DFT results

[r2SCAN+rVV10] TeSe₂ (P3̄m1): magnetization M = 0.00 μB/atom
[DFT (r2SCAN)] CeYAs (I4/mmm): magnetization M = 0.00 μB/atom
[DFT (r2SCAN)] ScRhSiH (Pnma): magnetization M = 0.00 μB/atom
[DFT (r2SCAN)] ordered Rb₀.₅Na₀.₅BeF₃ (P1̄): magnetization M = 0.00 μB/atom